Task: estimate the r2SCAN shifted to the HSE06 gap result for K5Li2PrF10 in Pnma.
Answer: long-wavelength index of refraction 1.43, high-frequency relative permittivity 2.06, n(589 nm) 1.44, birefringence Δn at long wavelengths 0.002, birefringence (λ = 589 nm) 0.002 and Abbe value 100

Task: estimate the r2SCAN result for orthorhombic MgPt₃Zn₂ intermetallic in Cmmm.
Answer: Bader volume averaged over Mg sites 5.0 Å^3, Bader volume averaged over Pt sites 20.5 Å^3 and Bader volume averaged over Zn sites 10.4 Å^3

Q: What does HSE06 give for monoclinic Rb₆HBr₃F₂ in C2/m?
A: The calculated lowest direct bandgap is 5.05 eV and the calculated electronic band gap E_g with SOC included is 4.84 eV.

Q: What does r2SCAN with spin–orbit coupling give for tetragonal lanthanum cobalt tin silicide (La₂Co₂SnSi) in P4mm?
A: The orbital moment of Co for c-axis magnetisation is 0.063 μB and the local orbital moment on Co for spin quantisation along the a axis is 0.071 μB.

Q: What does r2SCAN give for MoPt6Cu in P4/mmm?
A: The average interband dielectric loss factor ε″ over the 800–2500 nm band is 72.

Q: What does r2SCAN shifted to the HSE06 gap give for rhombohedral Gd₂(CN₂)₃ in R3̄c?
A: The refractive index at 589 nm (E ⊥ c) is 1.71 and the refractive index n in the crystallographic c direction at λ = 589 nm is 2.28.

Task: estimate the r2SCAN result for Sn(SO3)2 in P21/c.
Answer: calculated VBM–CBM gap 3.39 eV

Task: estimate the r2SCAN+rVV10 result for monoclinic niobium nickel sulfide (NbNi₂S₃) in P2₁/m.
Answer: EFG tensor eigenvalue V_zz for Nb -5.88 ×10²¹ V/m², Nb quadrupolar asymmetry parameter η_Q 0.58, modulus of the niobium nuclear quadrupole coupling e²Qq/h 45.5 MHz and highest Nb NQR frequency 7.37 MHz

Task: estimate the r2SCAN+U+rVV10 result for monoclinic iron chromium bromide (Fe₂CrBr₈) in Cm.
Answer: electron DOS mass m_de 17 m_e, CB effective density of states at 300 K 1.8e+21 cm^-3, energy offset of the next same-spin conduction band 0.00 eV, hole mass 19 m_e, valence band DOS mass 10 m_e and VB effective density of states at 300 K 8.4e+20 cm^-3

Q: What does r2SCAN shifted to the HSE06 gap give for orthorhombic rubidium zinc germanide (Rb₂ZnGe) in Cmcm?
A: The calculated offset of the absorption onset above the band gap is 0.24 eV, the direct-transition absorption onset at α = 10 × 10⁴ cm⁻¹ is 1.75 eV, the direct contribution to the absorption coefficient at 589 nm is 41 per μm and the η_max of an ideal 0.5 μm thick solar cell (direct transitions only) is 19.9 %.

Task: estimate the r2SCAN result for tetragonal LaNb₂Ga₂ intermetallic in I4/mmm (remark: metallic, and in good metals electrons carry most of the heat).
Answer: bulk modulus divided by modulus of rigidity 2.90, longitudinal elastic wave velocity (v_l) 4.55 km/s, transverse sound velocity 2.21 km/s, Debye sound velocity v_D 2.48 km/s, Debye temperature θ_D 268 K and minimum lattice contribution to the thermal conductivity 0.65 W m-1 K-1

Q: What does r2SCAN give for Y2HfPt4Ga3 in P-4m2?
A: The lightness (L*) is 75, the CIELAB red-green coordinate a* is -3, the b* value is 5 and the metric chroma C*_ab is 6.